{"formula": "monoclinic hafnium dioxide", "case": "defect pair of a vacancy on the oxygen sublattice and barium replacing hafnium, S = 1/2 center of charge -3 and roughly C1 symmetry, on the O site coordinated by 3 Hf at 2.08 Å on average", "xc": "DFT-HSE06", "total net spin on barium atoms [electrons]": 0.02, "total net spin on hafnium atoms [electrons]": 0.64, "total net spin on oxygen atoms [electrons]": 0.33}
{"formula": "elementary step SiHCl3* → SiHCl2* + Cl* on the Si termination of tetragonal MoSi2(112) at 5.6 nm⁻² I precoverage", "case": "periodic surface cell of 1.24 square nanometres", "xc": "r2SCAN+rVV10//rev-vdW-DF2", "remark": "the same calculation in rev-vdW-DF2 missed its lab check on clean surfaces' barriers; the barrier may be too high, as the path starts above the reactants' lowest state; the surface itself rearranges; the layer rearranges into a higher form than its reference, and a lower one may exist; the search may have missed a lower arrangement of the layer", "transition-state energy relative to the gas-phase reactant [eV]": 1.55}
{"formula": "the gas-phase dissociative ionization e⁻ + ReO(NMe2) → ReO + NMe2⁺ (rearranged) + 2 e⁻", "xc": "ωB97M-V//ωB97X-D3(BJ)", "remark": "not checked against measurements; a ground state's spin is unsure; lacks the spin-orbit correction", "thermochemical threshold at 0 K [eV]": 9.63}
{"formula": "amorphous multicomponent oxide with In, Ga and Zn cations in a mole ratio of 2:3:1", "case": "O atom (bonded to 1 In and 2 Ga; 2.71 Å from the defect) at an O vacancy holding one H (charge -1; as H on metal; the missing O was bonded to 1 In, 2 Ga and 1 Zn; nearest metals In at 1.6 Å, Ga at 2.0 Å, Ga at 2.1 Å, Zn at 2.7 Å and Ga at 3.5 Å)", "xc": "HSE06 on r2SCAN geometries", "remark": "such values missed their lab check; a learned potential made the glass; it may ionize in a larger cell; metals trap two of the electrons, and in HSE06 such forms are almost never as stable as charge +1", "¹⁷O C_Q [MHz]": 6.28}
{"formula": "gaseous CoCp(CO)(NMe3)", "case": "name: carbonyl(cyclopentadienyl)(trimethylamine)cobalt", "xc": "G0W0@ωB97X-D3(BJ)//ωB97X-D3(BJ)", "remark": "not checked against measurements; a ground state's spin is unsure", "vertical ionization energy from occupied level 1 (counted from the HOMO, degenerate levels as one) [eV]": 6.2, "vertical ionization energy from occupied level 2 (counted from the HOMO, degenerate levels as one) [eV]": 6.7, "vertical ionization energy from occupied level 3 (counted from the HOMO, degenerate levels as one) [eV]": 6.8, "vertical ionization energy from occupied level 4 (counted from the HOMO, degenerate levels as one) [eV]": 7.2, "vertical ionization energy from occupied level 5 (counted from the HOMO, degenerate levels as one) [eV]": 7.4, "vertical ionization energy from occupied level 6 (counted from the HOMO, degenerate levels as one) [eV]": 8.1}
{"formula": "Ba,Nb co-doped antipolar orthorhombic Pbca ZrO2 with 6.25% Ba and 12.5% Nb on the cation sites", "case": "relaxed lattice parameters and positions (zero stress), one Zr26Nb4Ba2O64 SQS, no configurational averaging", "xc": "DFT (LDA)", "remark": "not checked against measurements", "shortest edge length of the pseudo-cubic unit cell [Å]": 5.015, "middle pseudocubic lattice parameter [Å]": 5.058, "max(a_pc, b_pc, c_pc) [Å]": 5.237}
{"formula": "4H-silicon carbide", "case": "rhodium at an interstitial site, 4H polytype, charge +2, spin 1/2, about Cs symmetry, nucleus: Si with 4 C at 1.87 to 1.89 Å, 3.74 Å from the atom with the most spin", "xc": "DD-PBE0 on HSE06 geometries", "integrated spin magnetization in the atom's Voronoi volume [electrons]": 0.017}
{"formula": "aqueous cleavage of the Si-Si bond of Si(OH)3-SiH2BH3⁻ (a cluster model of boron-doped silicon) by water", "case": "associative reaction in pure water with 3 more waters included explicitly", "xc": "ωB97M-V/SMD//B3LYP-D4", "remark": "this method missed its lab check", "ΔG‡(25 °C, largest rise from reactants or any earlier minimum) [kJ/mol]": 159.7, "log10 of the reaction rate per bond in 1/s from the Eyring equation for pure water at 25 °C": -15.2}
{"formula": "amorphous In-Ga oxide (In:Ga = 1:2)", "case": "hydroxyl's O at interstitial H (charge +1)", "xc": "LAK ΔSCF on r2SCAN geometries", "remark": "a learned potential made the glass; without the cell's charged background, about 0.2 eV higher per unit of positive charge; some sites aren't minima in HSE06; some sites include a lasting rearrangement of the glass", "O 1s core-level binding energy shift relative to the O average in the defect-free film, averaged over the 4 sites bonded to 1 In and 2 Ga [eV]": 1.48}
{"formula": "gas-phase reaction W(CO)5(NCMe) → W(CO)5 + MeCN", "case": "NCMe: acetonitrile", "xc": "a collision-limit estimate on CCSD(T)//PBE0-D3(BJ)", "remark": "not checked against measurements", "log10 of the upper-bound first-order rate constant (s⁻¹) in the high-pressure limit at 200 °C": 1.8, "log10 of the upper-bound first-order rate constant (s⁻¹) in the high-pressure limit at 300 °C": 4.6, "log10 of the upper-bound first-order rate constant (s⁻¹) in the high-pressure limit at 400 °C": 6.6}
{"formula": "W substituting for Ga, with H added, near the a-Al2O3/a-InGaZnO4 interface", "case": "2.6 Å deep in a-InGaZnO4, measured from interface 2", "xc": "DFT-r2SCAN", "remark": "one site in one model; its depth differs with its charge; this method missed its lab check", "length of the O-H bond, charge +4 [Å]": 0.983, "ω_e of the O-H stretch, charge state +4 [cm⁻¹]": 3294, "anharmonic O–H stretching frequency, charge state +4 [cm⁻¹]": 2988, "harmonic ν̃(O–D) for defect charge +4 [cm⁻¹]": 2398, "anharmonic O-D stretching frequency, charge state +4 [cm⁻¹]": 2237}
{"formula": "reaction Mo(N(CH3)2)4(g) + 12 HCOOH(g) → Mo(s) + 7 CO2(g) + 10 CO(g) + 12 H2(g) + 3 CH4(g) + 4 NH3(g)", "xc": "r2SCAN+rVV10//rev-vdW-DF2", "remark": "this method missed its lab check, putting depositions too far uphill", "ZPE-uncorrected reaction energy (electronic energies only) [eV]": 9.70, "Δ_rG at 200 °C, p_i = 1 bar for every gas [eV]": -7.93, "Δ_rG at 300 °C, p_i = 1 bar for every gas [eV]": -10.94, "Δ_rG at 400 °C, p_i = 1 bar for every gas [eV]": -13.98}